monoclinic C13H11N in Pc
functional: r2SCAN+rVV10
nearest neighbours (C–H): 1.08 Å
nearest neighbours (C–N): 1.34 Å
nearest neighbours (C–C): 1.35 Å